PBEsol run on NbCuAl (I4mm), (100) surface, 8.6 Å film finished: work function φ = 3.99 eV
SevenNet-0+D3(BJ) (machine-learned potential) run on ordered Mg2Si0.5Ge0.5O4 (P3m1) finished: mean atomic volume = 10.8 Å3/atom
HSE12 run on Zr2TiGa2 (C2/m), Ta_Ti, 1 in 7 finished: DOS near EF (about ±0.4 eV) = 0.544 states/eV per atom
HISS run on La3AuAl3Si2 (P-62m) finished: DOS near EF (about ±0.2 eV) = 0.360 states/eV per atom
N12 run on CoNi6Cu (P4/mmm), Ag_Ni (next to 4 Co and 8 Ni), 1 in 24 (remark: doubtful: it includes the strain energy of another functional's geometry) finished: energy of substitution = 1.22 eV
HSE12s run on FeCoNiAl (F-43m) finished: DOS near EF (about ±0.4 eV) = 0.105 states/eV per atom, spin polarization near EF = 90.88 %, largest local spin magnetic moment μ_spin = 3.653 μ_B
HSE06 run on MgZn3Se4 (P-43m), neutral Se vacancy, 32-atom cell finished: calculated widest band gap in the vicinity of the Fermi level = 2.740 eV, calculated HOMO-LUMO energy gap ΔEHL = 2.740 eV
PBEsol run on CoPtCuAl5, (110) film, about 8 Å thick, with Ni for the outermost Al finished: magnetic moment = 0.17 μ_B/atom